Computed values

| compound | case | functional | remark | result |
|---|---|---|---|---|
| monoclinic hafnium oxide | Nb–Sn complex (Nb_Hf–Sn_Hf), ground-state structure at each charge state q | HSE06 | not checked against measurements | minimum principal component of the elastic dipole tensor, charge state +1, Fermi level at the valence band maximum (positive for expansion) -8.8 eV; intermediate principal component of the defect elastic dipole in charge state +1, Fermi energy at the valence-band maximum, positive for a defect that expands the host -5.3 eV; largest eigenvalue of the defect force-dipole tensor at charge +1, with the Fermi level at the valence band edge (positive when the defect expands the lattice) 1.4 eV |
| 4H-silicon carbide | Mg–O complex (Mg_Si–Oᵢ), ground-state structure at each charge state q | DD-r2SCAN | not checked against measurements | minimum principal component of the elastic dipole tensor, charge state -1, Fermi level at the valence band maximum (positive for expansion) 16.4 eV; intermediate principal component of the defect elastic dipole in charge state -1, Fermi energy at the valence-band maximum, positive for a defect that expands the host 18.1 eV; largest eigenvalue of the defect force-dipole tensor at charge -1, with the Fermi level at the valence band edge (positive when the defect expands the lattice) 38.8 eV |